DFT-r2SCAN gives tetragonal Ir5WV4 (101) [P4/mmm, No. 123] (10.8 Å thin film) an average nearest-neighbor distance of 2.532 Å, a height difference between the highest and lowest nuclei in the film of 9.920 Å and a minimum atomic pair distance r_min of 2.381 Å. PET-OMat-S (machine-learned potential) gives tetragonal Ni2PtFe [I4/mmm, No. 139] (remark: without LO-TO splitting) a highest Γ-point phonon frequency of 248 cm⁻¹. DFT-HSE06 gives orthorhombic La2MgO4 (110) [Cmce, No. 64] (10.0 Å thin film) a calculated electronic band gap of 4.31 eV. HISS predicts that orthorhombic Ag2GeS2Te (010) [Imm2, No. 44] (17.8 Å thin film) has a calculated electronic band gap of 1.46 eV. DFT (LDA) predicts that Al_B in FeB-type titanium monoboride (1 out of 16) (remark: doubtful: it includes the strain energy of another functional's geometry) has a substitution energy of 2.94 eV. DFT-HSE06 gives tetragonal In5YLa4 (110) [P4/mmm, No. 123] (8.1 Å thin film) (remark: doubtful: the cell's symmetry or starting geometry may have kept it from a lower structure) an average DOS within approximately ±0.2 eV of the Fermi level of 0.989 states/eV per atom. r2SCAN+SOC predicts that cubic PdRhScMg (110) [F-43m, No. 216] (4.5 Å thin film) has an average DOS within approximately ±0.2 eV of the Fermi level of 0.360 states/eV per atom. PET-OMat-S (machine-learned potential) predicts that orthorhombic Ni3Sr2 [Immm, No. 71] has a ΔEf of -0.01 eV/atom. r2SCAN+D4 predicts that tetragonal ZnRaPF (101) [P4/nmm, No. 129] (7.6 Å thin film) has a calculated minimum vertical band gap of 1.485 eV. DFT-HSE06 gives tetragonal Ni2PdCo (110) [P4/mmm, No. 123] (7.3 Å thin film) (remark: doubtful: it includes the strain energy of another functional's geometry) a specific surface energy of 1.01 J/m^2. DFT-HSE06 predicts that monoclinic Ni5Pd4CoFe [Cm, No. 8] (remark: doubtful: the cells may be in different spin or electronic states, so their differences needn't come from the stated change) has an average DOS within approximately ±0.4 eV of the Fermi level of 0.330 states/eV per atom, a DOS spin polarization near EF of -31.57 % and an enthalpy of mixing ΔH_mix from the C2/m end members Co2Pd4Ni5 and Fe2Pd4Ni5 of -8.586 meV atom⁻¹. TM gives tetragonal GaGe2Bi (110) [I-42d, No. 122] (6.4 Å thin film) a calculated electronic band gap of 0.00 eV.